First-principles data

At the r2SCAN level, EuMgSb (space group #139) shows a net magnetic moment of 2.4 μB/atom.
According to MEAM (force field), Fe₃Ni₅ (space group #166) (-0.8% isotropic strain within the (0001) plane) has an energy relative to the unstrained cell of 1.688 meV/atom and a mean in-plane stress, positive in tension of -3.053 GPa.
According to HSE06+D3(BJ), NbO₂ (space group #42) has a density of states within about 0.2 eV of the Fermi level of 0.318 states/eV per atom and a mean Fermi velocity of 3.896 10⁵ m/s.
At the r2SCAN level, PtRuNiSi3 (space group Pm) shows a formation energy of -0.5 eV/atom.